Q: What does r2SCAN give for BaBe2N2 (I4/mcm) (remark: doubtful: two programs disagree under PBEsol)?
A: The basal-plane linear expansion coefficient α_⊥ at 300 K is -0.387 ppm/K.